{"compound": "amorphous In-Zn oxide (In:Zn = 1:1)", "system": "O atom (bonded to 2 In and 2 Zn; 3.19 Å from the defect) at an O vacancy with one H 2.2 Å away (charge -1; as H on metal; the missing O was bonded to 2 In and 1 Zn; the metals nearest to the vacant site are In at 1.6 Å, In at 1.8 Å, Zn at 2.3 Å, In at 3.2 Å and In at 3.3 Å)", "method": "r2SCAN", "remark": "not checked against measurements; a learned potential made the glass; the structure isn't a minimum in HSE06; it may ionize in a larger cell; metals trap two of the electrons, and in HSE06 such forms are almost never as stable as charge +1; without the cell's charged background, about 0.2 eV higher per unit of positive charge; with the core hole its sign may differ", "initial-state chemical shift of the O 1s binding energy from its mean in the defect-free film [eV]": 0.12, "initial-state oxygen 1s core-electron binding energy minus that of the same atom without the defect [eV]": -0.12}
{"compound": "GaP (F-43m) with Se replacing 1.56% of the P atoms (3.9×10²⁰ cm⁻³)", "system": "periodic neutral impurities, r2SCAN lattice of the undoped host, spin-orbit coupling neglected", "method": "TASK on r2SCAN geometries", "remark": "not checked against measurements", "ratio of free-electron concentration to dopant concentration": 1}
{"compound": "reaction Si2H6* → 2 SiH3* on Ir(111) precovered with 2.5 Me-amd per nm²", "system": "1.61 nm² cell, Me-amd: N,N'-dimethylacetamidinate", "method": "optB88-vdW//rev-vdW-DF2", "remark": "the same calculation in rev-vdW-DF2 missed its lab check on clean surfaces' barriers; a bond is so stretched that an adsorbate may be little more than its pieces; the path may rise further; only an estimate, as no saddle converged", "reverse reaction barrier with respect to separately adsorbed products [eV]": 3.95}
{"compound": "Si (elemental silicon)", "space_group": "#227", "system": "chromium replacing silicon at the Shockley partial of 90° character, Burgers vector 1/6⟨112⟩, line along ⟨110⟩, glide plane (111), core structure: glide set, with the double-period reconstruction, one defect per 15.4 Å of line", "method": "r2SCAN", "remark": "this method missed its lab check", "defect–dislocation interaction energy, attraction counted as positive, Fermi energy 0.07 eV above the valence band edge [eV]": 0.57, "defect–dislocation interaction energy, attraction counted as positive, Fermi energy 0.59 eV above the valence band edge [eV]": 0.95}